formula & system & method & remark & quadrupole coupling C_Q of ¹⁷O [MHz] \\
\hline
amorphous InGaZnO4 (cooled at 270 K/ps) & O atom (bonded to 1 In and 2 Ga; 2.32 Å from the defect) at an O vacancy holding one H (charge +1; as H on metal; the missing O was bonded to 1 In, 1 Ga and 2 Zn; nearest metals Ga at 1.9 Å, Zn at 2.0 Å, In at 2.1 Å, Zn at 2.6 Å and Ga at 3.5 Å) & HSE06 on r2SCAN geometries & such values missed their lab check; a learned potential made the glass & 5.89 \\